Simulation summary

Within PBE, Ir$_2$Lu$_7$Te$_2$ [Imm2] is found to have a heat of formation of -0.9 eV atom⁻¹.